| Crystal | Space group | System | Functional | Remark | Principal ¹³C hyperfine coupling constant of smallest magnitude [MHz] | ¹³C hyperfine tensor eigenvalue with the second-largest absolute value [MHz] | Largest-magnitude principal component of the carbon-13 HFC tensor [MHz] | Core-polarization correction to the ¹³C Fermi-contact hyperfine coupling [MHz] |
|---|---|---|---|---|---|---|---|---|
| 4H-silicon carbide | P6$_{3}$mc | nitrogen–vacancy complex ($\mathrm{N_{C}}$–$\mathrm{V_{C}}$), 4H polytype, charge 0, spin 1/2, on the hexagonal site of C and the quasi-cubic site of C, about Cs symmetry, nucleus: C with 4 Si at 1.87 to 2.01 Å, 3.43 Å from the atom with the most spin, mean of 2 alike | HSE06 | - | 31.1 | 31.4 | 44.7 | -4.38 |
| diamond (carbon) | - | chlorine on a lattice site ($\mathrm{Cl_{C}}$), charge 0, spin 3/2, about C2v symmetry, nucleus: C with 4 C at 1.52 to 1.55 Å, 2.3 Å from the atom with the most spin, mean of 2 alike | HSE06 | the ground state is unsure | 8.25 | 8.44 | 10.7 | -0.39 |
| diamond cubic Si | Fd-3m | C on Si's site next to interstitial Co, charge 0, spin 1/2, about C2v symmetry, nucleus: C with 4 Si at 1.97 to 1.99 Å, part of the defect, 3.12 Å from the atom with the most spin | HSE06 | - | -47.9 | -49.6 | -49.8 | 1.11 |